Calculated properties

Task: estimate the r²SCAN ΔSCF result for In-site Si adjacent to In-site Cd in InP (charge 0, atom: P with 1 Si at 2.26 Å, 2 In at 2.60 Å and 1 Cd at 2.61 Å, 2.3 Å from the defect) (remark: such values missed their lab check, which had only other elements; one k-point can split like atoms by about 0.3 eV).
Answer: P 2p core-level shift (CLS) referenced to the ideal bulk crystal 0.21 eV, initial-state component of the phosphorus 2p XPS chemical shift, referenced to the defect-free host 0.14 eV and core-hole screening component of the phosphorus 2p XPS chemical shift vs. the defect-free crystal 0.07 eV

Q: What does r²SCAN ΔSCF give for P-site Te in GaP (charge +1, atom: P with 4 Ga at 2.33 to 2.37 Å, 3.9 Å from the defect) (remark: such values missed their lab check, which had only other elements; one k-point can split like atoms by about 0.3 eV)?
A: The P 2p core-level shift (CLS) referenced to the ideal bulk crystal is 0.33 eV, the initial-state component of the phosphorus 2p XPS chemical shift, referenced to the defect-free host is 0.33 eV and the core-hole screening component of the phosphorus 2p XPS chemical shift vs. the defect-free crystal is 0.00 eV.